Calculated properties

compound & space group & functional & calculated energy band gap [eV] & observed \\
\hline
MoSe2 & P21/m & TASK & 0.00 & MoSe2 (P63/mmc): band gap 1.1 eV (indirect) \\